Calculated properties

Compound	Space group	Case	Functional	Remark	Result
Zr$_{3}$Pt$_{3}$ZnAl$_{2}$	-	(010)-oriented film, approximately 12 Å in thickness, {10-10}-oriented in the parent hexagonal frame, nickel in place of the outermost platinum	HISS+SOC	-	electronic density of states near the Fermi level (within about 0.2 eV) 0.444 states/eV per atom
CrFe$_{2}$Al	P4/mmm	(1 1 0) face, 7.8 Å thick film	r2SCAN	doubtful	electronic density of states near the Fermi level (within about 0.2 eV) 0.667 states/eV per atom; spin polarization near E$_{F}$ -34.18 %; largest on-site spin moment 3.396 μB